Computed values

We ran PBEsol on Sn3PbHgSe5 (Cm) (remark: doubtful: the cell and its end members may not have kept one structure) and found that its mixing enthalpy with respect to C2/m Sn4HgSe5 and C2/m Pb4HgSe5 is 0.830 meV per atom.